{"formula": "Sn₂SSe₃", "sg": "P-3m1, No. 164", "xc": "PBE+D3(BJ)", "remark": "doubtful", "directional harmonic mean hole mass ⟨1/mh*⟩⁻¹ [m_e]": 1.447}
{"formula": "lutetium orthoaluminate (LuAlO₃)", "sg": "R3c, No. 161", "xc": "GGA-PBE", "remark": "doubtful", "directional harmonic mean hole mass ⟨1/mh*⟩⁻¹ [m_e]": 0.893}